First-principles data

When the initial uptake of bis(diethylamino)silane after the inhibitor (dimethylamino)trimethylsilane (100 Pa; a full layer wherever it stays) on bare Cu(111) versus methylated amorphous SiO₂ (a model of SiOCH), with 2.8 Si-CH₃ and 1.4 OH per nm² (precursor gas at 10 Pa) is calculated with transition-state theory on r2SCAN+rVV10 (no better than guessing on published processes) (remark: this method missed its lab check on sticking probabilities; first steps on ideal surfaces, not a film's selectivity; one patch of a glass that a learned potential made; the slab may have a lower form; this approach missed its lab check on selectivity; uptake on Cu(111) may be too high; uptake on SiOCH is rough), the lg of the substrate-to-substrate uptake rate ratio, Cu(111) divided by SiOCH, T = 150 °C is 12.8, the lg of the substrate-to-substrate uptake rate ratio, Cu(111) divided by SiOCH, T = 250 °C is 11.8 and the lg of the substrate-to-substrate uptake rate ratio, Cu(111) divided by SiOCH, T = 350 °C is 11.1.